DFT results

Crystal; Space group; Functional; Calculated E_g [eV]
In2Pd4SnSbBi2; No. 8; HSE06 hybrid DFT; 0.0